Calculated properties

According to DFT (r2SCAN), the (010) facet of Cd$_{3}$Se$_{2}$Te in Imm2 (19.8 Å thick) has a CBM depth below vacuum of 4.40 eV.